{"compound": "orthorhombic Rh3Li", "space_group": "Imm2", "system": "(010) single crystal, transport along [100], fully diffuse surface scattering (p = 0)", "method": "r2SCAN + a Boltzmann size-effect model", "remark": "not checked against measurements; its bulk resistivity comes from a calculation that missed its lab check", "square-wire resistivity at 295 K (5 nm wide) [μΩ cm]": 11.9, "square-wire resistivity at 295 K (10 nm wide) [μΩ cm]": 9.76, "square-wire resistivity at 295 K (20 nm wide) [μΩ cm]": 8.60}
{"compound": "MoPt2-type Pt2W", "system": "(011) single crystal, transport along [100], fully diffuse surface scattering (p = 0)", "method": "r2SCAN + a Boltzmann size-effect model", "remark": "not checked against measurements; its bulk resistivity comes from a calculation that missed its lab check", "square-wire resistivity at 295 K (5 nm wide) [μΩ cm]": 15.4, "square-wire resistivity at 295 K (10 nm wide) [μΩ cm]": 12.1, "square-wire resistivity at 295 K (20 nm wide) [μΩ cm]": 10.5}